We ran DFT (r2SCAN) on Nb2CoIrGe2 (space group Pm) and found that its ΔE(VB1–VB2) is 0.00 eV. When the potassium tantalum fluoride KTaF6 (space group No. 225) is calculated with DFT (r2SCAN), the ΔE(VB1–VB2) is 0.00 eV. When CHN5O2 (space group P21) is calculated with r2SCAN+rVV10, the ΔE(VB1–VB2) is 0.00 eV. We ran r2SCAN+rVV10 on the potassium copper mercury bromide K2Cu2HgBr6 (space group No. 12) and found that its ΔE(VB1–VB2) is 0.10 eV. When the sodium silver zinc chloride NaAgZn2Cl6 (space group No. 15) is calculated with r2SCAN+rVV10, the ΔE(VB1–VB2) is 0.00 eV. We ran DFT (r2SCAN) on the yttrium rhodium fluoride YRhF6 (space group No. 148) and found that its ΔE(VB1–VB2) is 0.00 eV. We ran DFT (r2SCAN) on the bismuth palladium oxide Bi2PdO5 (space group No. 62) and found that its ΔE(VB1–VB2) is 0.00 eV. We ran DFT (r2SCAN) on the barium tin fluoride Ba4SnF10 (space group No. 87) and found that its ΔE(VB1–VB2) is 2.09 eV. When LiZr2(PO4)3 (space group No. 14) is calculated with DFT (r2SCAN), the ΔE(VB1–VB2) is 0.00 eV. We ran DFT (r2SCAN) on the cesium molybdenum oxide Cs2Mo3O10 (space group No. 15) and found that its ΔE(VB1–VB2) is 0.00 eV. When the lithium praseodymium phosphide Li3PrP2 (space group No. 164) is calculated with DFT (r2SCAN), the ΔE(VB1–VB2) is 0.10 eV. When C32H28N2S4 (space group No. 2) is calculated with r2SCAN+rVV10, the ΔE(VB1–VB2) is 0.01 eV. We ran DFT (r2SCAN) on Ga2PoS4 (space group No. 87) and found that its ΔE(VB1–VB2) is 0.95 eV. When CsYSnBr6 (space group P312) is calculated with r2SCAN+rVV10, the ΔE(VB1–VB2) is 1.20 eV. We ran r2SCAN+rVV10 on the francium rubidium hydride FrRb2H3 (space group No. 164) and found that its ΔE(VB1–VB2) is 0.60 eV. We ran DFT (r2SCAN) on BaHo4Si5O17 (space group No. 11) and found that its ΔE(VB1–VB2) is 0.00 eV.